Calculated properties

Calculations on a Ga atom (bonded to 4 O; to 5 O without the defect; 2.38 Å from the defect) at an O vacancy (charge 0; the missing O was bonded to 2 Ga and 1 Zn; nearest metals Zn at 1.5 Å, Ga at 1.9 Å, Ga at 2.4 Å, Ga at 2.9 Å and Zn at 3.2 Å) in amorphous Ga-Zn oxide (Ga:Zn = 1:2) with LAK on r2SCAN geometries (remark: such values missed their lab check; a learned potential made the glass; includes a lasting rearrangement of the glass) yield a quadrupole coupling C_Q of ⁷¹Ga of 30.7 MHz.

With optB88-vdW//rev-vdW-DF2, we obtain for the reaction Ru(dmpd)2* → Ru(CH3C(CH)CHC(CH2)CH3)(dmpd)* + H* on Ru(0001) precovered with 3.8 NH per nm² (1.59 nm² cell, dmpd: 2,4-dimethylpentadienyl) (remark: the same calculation in rev-vdW-DF2 missed its lab check on clean surfaces' barriers) an activation barrier from the adsorbed reactant of 0.23 eV and an energy of the transition state less that on the clean surface, both relative to the gas of 0.62 eV.

Calculations on an O atom (bonded to 2 Ga and 1 Zn; 3.72 Å from the defect) at an O vacancy (charge +2; the missing O was bonded to 1 Ga and 3 Zn; nearest metals Zn at 2.2 Å, Zn at 2.4 Å, Zn at 2.8 Å, Ga at 2.9 Å and Ga at 3.1 Å) in amorphous GaZnO_x (Ga/Zn = 1/5) with r²SCAN (remark: not checked against measurements; a learned potential made the glass; includes a lasting rearrangement of the glass; without the cell's charged background, about 0.2 eV higher per unit of positive charge; with the core hole its sign may differ) yield an initial-state O 1s binding-energy shift (relative to its element's mean in the defect-free film) of 0.09 eV and an initial-state O 1s binding-energy shift (relative to the same atom without the defect) of -0.09 eV.

With r2SCAN ΔSCF on HSE06 geometries, we obtain for an O atom (bonded to 2 Si at 1.62 to 1.63 Å with an angle of 149°; 2.7 Å from the defect's centre; at the Si0.75Ge0.25/SiO2 interface at the channel's lower face) at a Si dangling bond (backed by two Ge and one O) with added CH3 (charge 0; 1.1 Å into the amorphous SiO2 from the Si0.75Ge0.25/SiO2 interface at the channel's lower face) in a stack of HfO2/SiO2 on strained Si0.75Ge0.25(001) lattice-matched in plane to Si (remark: atoms' shifts narrowly missed their lab check; one small model of the interface; the alloy is an ordered stand-in) a core-level O 1s binding-energy shift (relative to the same atom without the defect) of -0.11 eV.

Calculations on the attack of aqueous F⁻ that breaks the Si–Si bond of the SiGe cluster model Si(OH)3-Si(GeH3)3 (explicit solvation by 3 further H2O, 1 mol dm⁻³ etchant, by an associative mechanism) with ωB97M-V/SMD//B3LYP-D4 (remark: this method missed its lab check) yield a Gibbs energy of the product complex relative to the separated reactants (25 °C) of -72.9 kJ/mol.

Calculations on gaseous ZnCl2(thf) (name: dichloro(tetrahydrofuran)zinc) with binary-encounter-Bethe (BEB) theory on Hartree-Fock orbitals with an ωB97M-V threshold (remark: this method missed its lab check) yield a peak total electron-impact ionization cross section of 19.4 Å².

With r2SCAN+rVV10 on rescaled rev-vdW-DF2 geometries, we obtain for inward diffusion of Cl at the Si/Ti-terminated Ti5Si3(0001) surface (2.1 Cl atoms/nm², from its most stable site on the surface to that up to 2.15 Å deep) (remark: not checked against measurements; the slab may have a lower magnetic state) an overall barrier (without zero-point energy) of 4.24 eV.

With r2SCAN+rVV10, we obtain for RuCpEt(CO)2 adsorbed on bare β-Mo2N(001) (coverage 0.69 × 10¹⁴ cm⁻², molecular state) (remark: partly dissociated, with a bond stretched by over 18%; the surface is metastable, as it has a lower form) a deformation energy of the surface of 1.09 eV.

With HSE06 on r2SCAN geometries, we obtain for an In atom (bonded to 6 O at 2.13 to 2.29 Å) in amorphous oxide with a metal composition of In:Ga:Zn = 2:3:1 (quenched, defect-free, sample ID 6) (remark: such values missed their lab check, which had only other elements; a learned potential made the glass) a quadrupole coupling C_Q of ¹¹⁵In of 101 MHz.

Calculations on the reduction half-reaction of [Cu(C6H12NO4)(H2O)2]⁺ in aqueous solution, [Cu(C6H12NO4)(H2O)2]⁺ + e⁻ → [Cu(C6H12NO4)(H2O)] + H2O (ligand, in any protonation state: bicinate) with PBE0-D3(BJ)/SMD//B3LYP-D4 with 12 explicit outer waters (remark: the method's mean absolute error on like measurements is 0.19 V) yield a standard reduction potential vs SHE of -0.26 V.

With binary-encounter-Bethe (BEB) theory on Hartree-Fock orbitals with an ωB97M-V threshold, we obtain for gaseous Y(NH2)(OiPr)2 (name: amidodiisopropoxoyttrium) (remark: not checked against measurements) a total electron-impact ionization cross section at 10 eV of 0.225 Å², a total electron-impact ionization cross section at 12 eV of 0.870 Å², a total electron-impact ionization cross section at 15 eV of 2.92 Å², a total electron-impact ionization cross section at 20 eV of 8.30 Å², a total electron-impact ionization cross section at 30 eV of 16.4 Å² and a total electron-impact ionization cross section at 50 eV of 23.6 Å².

Calculations on an ordered monolayer of the sulfonic acid C8H18O3S (R-SO3H → RSO3* + H*, R = octyl, H* on a surface anion) on bare wurtzite ZnO(10-10) (2.98 molecules/nm², 1 per cell) with rev-vdW-DF2 (remark: this kind of calculation missed its lab check; such tilts were far too large) yield a tilt of the tails from the surface normal of 54 degrees.

Calculations on polar Pca2₁ Hf0.25Zr0.75O2 containing Mg on 3.12% of cation sites together with compensating O-site vacancies on 1.56% of O sites (zero stress, one Zr24Hf7MgO63 special quasirandom structure (SQS)) with r2SCAN+rVV10 yield an effective coordination number of O of 3.4 and a mean bond length of O of 2.138 Å.

With RPBE on rescaled r2SCAN geometries, we obtain for a free-standing (110) slab, 1.74 nm thick, of tantalum carbide TaC (Fm-3m) (11-layer slab at 300 K, current in the [001] direction) (remark: not checked against measurements) a ballistic conductance per width (Fermi level shifted by -0.2 eV) of 17.0 G₀/nm, a ballistic conductance per width (Fermi level shifted by -0.1 eV) of 17.7 G₀/nm, a ballistic conductance per width (Fermi level shifted by +0.1 eV) of 18.0 G₀/nm and a ballistic conductance per width (Fermi level shifted by +0.2 eV) of 19.2 G₀/nm.

With HSE06//r2SCAN+rVV10, we obtain for the reaction HCl(g) → HCl(surface, split or whole) on tetragonal SrTiO3(001) with a TiO2 top layer, initially bare, after 14.9 HCl per nm² are adsorbed (lateral cell area of 1.21 nm²) (remark: not checked against measurements; a rebuilt layer, which a real surface needn't reach) a mean reaction energy (from zero up to this coverage) of -0.87 eV and a mean reaction energy (from 9.9 per nm² up to this coverage) of -0.44 eV.

Calculations on the O atom (of those within 4 Å) whose 1s level changes most at an O vacancy holding one H (charge -1; with two electrons trapped on metals) in amorphous oxide with a metal composition of In:Ga:Zn = 10:1:1 with HSE06 ΔSCF on r2SCAN geometries (remark: not checked against measurements; a learned potential made the glass; without the cell's charged background, about 0.2 eV higher per unit of positive charge; most sites may ionize in a larger cell; some sites aren't minima in HSE06; some sites include a lasting rearrangement of the glass; most sites are probably less stable than at charge +1) yield a core-level O 1s binding-energy shift (relative to its element's mean in the defect-free film, mean over the 3 sites where it's bonded to 3 In and 1 Zn) of -0.14 eV and a core-level O 1s binding-energy shift (relative to its element's mean in the defect-free film, mean over the 3 sites where it's bonded to 4 In) of -0.28 eV.

Calculations on a slab model of the orthorhombic Pca21 ZrO2 (011) surface (free-standing, 8 cation layers) (polar axis along c, 3 H2O adsorbed on each surface and 1 H⁺ transferred from the positive to the negative surface per 38 Å² cell) with r2SCAN on r2SCAN+rVV10 geometries (remark: not checked against measurements; some molecules are loosely bound and turn easily; sensitive to the arrangement of H) yield a vacuum level at the polarization's positive face minus that at its negative face of -0.72 eV.

With GGA-PBEsol, we obtain for the band of the symmetric C-H stretch of CH3 bonded to Si (the higher in wavenumber of 2 such; 2 modes per cell) at the reacting site after the step O-H* + HfCl4 → O-HfCl3* + HCl on α-cristobalite SiO2(101) with a trimethylsiloxy grafting density of 2.4 nm⁻² and 2.4 OH groups per nm² (lateral cell size 1.6 nm²) (remark: such values missed their lab check in r2SCAN+rVV10; one of several forms of this termination; the product may have lower forms) a harmonic wavenumber (intensity-weighted mean) of 2954 cm-1.

With DFT-LDA, we obtain for a bilayer of GaSe-type GaInSe2 (Se-Ga-In-Se from the bottom) on SnSe2 in AbC BccB stacking (stacking listed bottom to top, anions in uppercase, layers strained to a common in-plane lattice constant) (remark: not checked against measurements) an energy relative to AbC AbbA stacking of 10.79 meV per unit cell, an interlayer spacing between the facing atomic planes of 2.950 Å, an electrostatic potential step (vacuum above minus below) of -121.0 mV, an interlayer shear mode of rigid layers of 15.4 cm-1 and an interlayer breathing mode of rigid layers of 27.8 cm-1.

With CCSD(T)//ωB97X-D3(BJ), we obtain for the gas-phase ion-pair formation e⁻ + GeMe(OMe)2 → GeMe(OMe)⁺ + OCH3⁻ + e⁻ (remark: not checked against measurements) a thermochemical threshold energy at 0 K of 8.96 eV.

Calculations on B at an Ta site in a-Ta4N (site average) with r²SCAN (remark: not checked against measurements; a learned potential made the glass) yield a substitution energy (against bulk B and bulk Ta) of 0.88 eV.

With r²SCAN, we obtain for InGaZnO4 in the R3m structure with 11.1% Ta occupancy of the Zn positions (dopant density 1.4×10²¹ cm⁻³) (crystal with separate Ga and Zn layers, neutral dopants in a periodic supercell, undoped r2SCAN lattice parameters, Cs site symmetry, without SOC) (remark: not checked against measurements; another form is close in energy, and other methods may prefer it) a Fermi level above the conduction band edge (undoped host with as many electrons in rigid bands) of 1.875 eV and a density of states at the Fermi level (undoped host with as many electrons in rigid bands) of 3.1e+21 per eV per cm³.

Calculations on Al on Si's site next to Cl on C's site in 4H-SiC (P63mc) (4H polytype, charge +2, on the Si site with 4 C at 1.88 to 1.89 Å and the C site with 4 Si at 1.89 Å, atom: C with 3 Si at 1.85 to 1.88 Å and 1 Al at 1.91 Å, 1.9 Å from the defect) with PBEsol ΔSCF on r2SCAN geometries (remark: such values missed their lab check) yield a core-level C 1s binding-energy shift (relative to the same site in the perfect crystal) of 0.18 eV and a core-level C 1s binding-energy shift (relative to the mean over C's sites in the perfect crystal) of 0.15 eV.

Calculations on the reaction Ni(Me-amd)2* → Ni(CH3NC(CH3)NCH2)(Me-amd)* + H* on Al/Ni-terminated NiAl(110) precovered with 21.9 Ni per nm² (1.64 nm² cell, Me-amd: N,N'-dimethylacetamidinate) with rev-vdW-DF2 (remark: this method missed its lab check on clean surfaces' barriers; the program warned about an electronic state) yield an energy of the transition state relative to the gas-phase reactant of -3.27 eV.

With r2SCAN+rVV10, we obtain for monoclinic (P21/c) HfO2 with Sc on 9.38% of the cation sites and V on 9.38% of the cation sites (stress-free, one quasi-random Hf26Sc3V3O64 cell) a monoclinic angle of 98.7 degrees and a volume per cation site of 33.92 Å³.

Calculations on the reaction AsH3(g) → AsH2* + H* (dissociative adsorption; AsH2 goes to the Al atom and H to the As atom) at two bonded surface atoms (bare Al and bare As) on bare GaAs(110) surface (1.35 nm² slab cell) with r2SCAN+rVV10 yield a As-Al distance at the transition state (a bond that the reaction forms) of 2.55 Å, a H-As distance at the transition state (a bond that the reaction forms) of 1.82 Å, a As-H distance at the transition state (a bond that the reaction breaks) of 2.09 Å and a lower bound on the transition state's imaginary frequency of 506 cm-1.

Calculations on a shorted capacitor of wurtzite Al0.67Sc0.33N (0001) between Ti-ended TiN(111) electrodes (8 cation planes thick, ordered alloy with zigzag chains of the rarer cation, rock-salt TiN strained to fit the film, abrupt single-domain model, with Pt in place of the metal of the electrode's first plane at its top interface, polarized away from the top interface) with PBEsol on r2SCAN+rVV10 geometries (remark: not checked against measurements; the electrode is strained by up to 5.6%; an electrode reconstructed) yield a shift of the top interface's electron barrier from the unmodified interface's of 0.85 eV.

With r²SCAN, we obtain for Sn at an Mo site in a-MoN (site average) (remark: not checked against measurements; a learned potential made the glass; other atoms move most in some hops; sites were chosen for an easy hop of the host's atom) a barrier to hop into a neighbouring Mo vacancy of 0.50 eV.

With r²SCAN, we obtain for AlAs (F-43m) (under a constant hydrostatic pressure of 4 GPa, in tension along [111], other stresses relaxed, stress and strain counted from the hydrostatic state) a stiffness of the softest long-wavelength acoustic wave (at 17.5% tensile strain) of 16.8 GPa.

Calculations on interstitial H paired with interstitial N in Rh (Fm-3m) (supercell: 108 sites, separation: 4.66 Å, shared host neighbors: none, Rh neighbors: 6 for H, 6 for N) with PBEsol on rescaled r2SCAN geometries (remark: not checked against measurements) yield a binding energy (positive if they attract) of -0.016 eV.

Calculations on a platinum substitutional on beryllium in wurtzite BeO (P63mc) with DD-RSH-CAM yield an emission width at 300 K (hole capture at charge -1) of 0.82 eV.

With PBEsol at r2SCAN's lattice, we obtain for a complex of the nitrogen interstitial and substitutional sulfur in diamond cubic Si (Fd-3m) (charge 0, Cs symmetry, local vibrational mode: the 3rd highest of 3) (remark: may depend on the cell's size and k-points) a harmonic wavenumber of 583 cm-1.